DFT results

Interstitial Mn in FeSi-type RuSi (P213) was studied in r2SCAN, where its nearest-neighbour Mn–Si distance, charge state +3 equals 2.08 Å and its nearest-neighbour Mn–Si distance, charge state -1 equals 2.09 Å.